First-principles data

* wurtzite AlN [P63mc], Au on Al's site, charge +2, spin 1, about C3v symmetry, nucleus: Al with 4 N at 1.86 to 1.92 Å, 1.92 Å from the atom with the most spin, mean of 3 alike: DD-PBE0 on HSE06 geometries net spin within the atom's Voronoi cell 0.000 electrons
* 4H-silicon carbide [No. 186], B_{Si}-Mg_{Si} associate, 4H polytype, charge 0, spin 3/2, on the quasi-cubic site of Si and the quasi-cubic site of Si, about C1 symmetry, nucleus: B with 4 C at 1.67 to 1.77 Å, part of the defect, 1.67 Å from the atom with the most spin: r2SCAN on HSE06 geometries (remark: the ground state is unsure) net spin within the atom's Voronoi cell -0.002 electrons
* MgO (magnesium oxide), Pd_{Mg} defect, charge -1, spin 1/2, about D4h symmetry, nucleus: Pd with 6 O at 2.24 to 2.38 Å, part of the defect and with the most spin: HSE06 net spin within the atom's Voronoi cell 0.781 electrons, s contribution to the site's PAW-sphere spin magnetisation -0.001 electrons, Np↑ − Np↓ in the atom's PAW sphere -0.002 electrons, integrated d spin density inside the atomic PAW sphere 0.777 electrons
* tetragonal HfSiO4 (hafnium silicate) [No. 141], Al_{Si}-N_{O} associate, charge +1, spin 1/2, about C1 symmetry, nucleus: Hf with 8 O at 2.04 to 2.42 Å, 3.32 Å from the atom with the most spin: PBEsol on HSE06 geometries (remark: this charge is never the stable one) net spin within the atom's Voronoi cell 0.006 electrons
* monoclinic HfO2 [P21/c], Ba on Hf's site next to C on O's site, charge +1, spin 1/2, on the O site with 3 Hf at a mean 2.08 Å, about C1 symmetry, nucleus: Hf with 7 O at 2.01 to 2.25 Å, 3.15 Å from the atom with the most spin: HSE06 (remark: this charge is never the stable one) net spin within the atom's Voronoi cell 0.014 electrons, s contribution to the site's PAW-sphere spin magnetisation 0.001 electrons, Np↑ − Np↓ in the atom's PAW sphere 0.001 electrons, integrated d spin density inside the atomic PAW sphere 0.012 electrons
* zinc-blende InP [F-43m], P on In's site next to Si on In's site, charge +2, spin 1/2, about Cs symmetry, nucleus: P with 1 Si at 2.29 Å and 3 In at 2.62 Å, 3.78 Å from the atom with the most spin: HSE06 net spin within the atom's Voronoi cell 0.034 electrons, s contribution to the site's PAW-sphere spin magnetisation 0.003 electrons, Np↑ − Np↓ in the atom's PAW sphere 0.014 electrons, integrated d spin density inside the atomic PAW sphere 0.002 electrons
* baddeleyite (zirconia), F_{O}-F_{i} associate, charge +1, spin 1/2, on the O site with 3 Zr at a mean 2.09 Å, about C1 symmetry, nucleus: F with 1 O at 2.09 Å, 3 Zr at 2.18 to 2.63 Å and 1 F at 2.24 Å, part of the defect, 2.09 Å from the atom with the most spin: PBEsol on HSE06 geometries net spin within the atom's Voronoi cell 0.155 electrons
* rutile titanium dioxide [No. 136], Rh_{Ti} defect, charge +1, spin 1, about Cs symmetry, nucleus: Ti with 6 O at 1.82 to 2.16 Å, 3.66 Å from the atom with the most spin, mean of 2 alike: PBEsol on HSE06 geometries net spin within the atom's Voronoi cell 0.002 electrons
* α-alumina, Hf_{Al}-V_{Al} associate, charge -3, spin 1/2, about C1 symmetry, nucleus: Al with 6 O at 1.81 to 2.00 Å, 3.42 Å from the atom with the most spin: DD-PBE0 on HSE06 geometries net spin within the atom's Voronoi cell 0.004 electrons
* cassiterite (tin dioxide), Ag_{Sn} defect, charge 0, spin 1/2, about C2h symmetry, nucleus: Ag with 6 O at 2.02 to 2.17 Å, part of the defect and with the most spin: DD-PBE0 on HSE06 geometries net spin within the atom's Voronoi cell 0.340 electrons
* diamond-cubic Ge [Fd-3m], interstitial Mn, at the measured lattice, charge +1, spin 2, about C3v symmetry, nucleus: Ge with 4 Ge at 2.43 to 2.53 Å and 1 Mn at 2.88 Å, 2.88 Å from the atom with the most spin, mean of 3 alike: PBEsol on HSE06 geometries net spin within the atom's Voronoi cell -0.002 electrons
* Si (silicon), Bi_{Si}-Pt_{Si} associate, charge 0, spin 1/2, about Cs symmetry, nucleus: Si with 3 Si at 2.34 Å and 1 Bi at 2.63 Å, 4.43 Å from the atom with the most spin: DD-PBE0 on HSE06 geometries (remark: the ground state is unsure) net spin within the atom's Voronoi cell 0.065 electrons
* beta-gallium oxide, Ca_{Ga}-V_{O} associate, charge +2, spin 1/2, on the Ga site with 4 O at a mean 1.84 Å and the O site with 3 Ga at a mean 1.91 Å, about C1 symmetry, nucleus: Ga with 6 O at 1.92 to 2.08 Å, 2.06 Å from the atom with the most spin: PBEsol on HSE06 geometries net spin within the atom's Voronoi cell -0.005 electrons
* GaP (gallium phosphide), Mg_{Ga}-V_{P} associate, charge -3, spin 1/2, about Cs symmetry, nucleus: P with 4 Ga at 2.33 to 2.43 Å, 2.43 Å from the atom with the most spin, mean of 2 alike: DD-PBE0 on HSE06 geometries net spin within the atom's Voronoi cell 0.029 electrons
* zircon (ZrSiO4), La_{Zr}-V_{O} associate, charge +2, spin 1/2, about C1 symmetry, nucleus: Si with 4 O at 1.60 to 1.65 Å, 1.65 Å from the atom with the most spin: r2SCAN on HSE06 geometries (remark: the defect's images may have set the spin's place) net spin within the atom's Voronoi cell -0.010 electrons
* C [Fd-3m], Mg on C's site next to interstitial C, charge -1, spin 1/2, about Cs symmetry, nucleus: C with 3 C at 1.34 to 1.41 Å, part of the defect and with the most spin: r2SCAN on HSE06 geometries net spin within the atom's Voronoi cell 0.668 electrons